formula  system  method  remark  E$_{mix}$ (reference: TaRhTe$_{4}$ and TaRhS$_{4}$ sheets of the same type) [meV per atom]
TaRhTe$_{2}$S$_{2}$  two-dimensional structure  RPBE  doubtful: it includes the strain energy of another functional's geometry  -46.27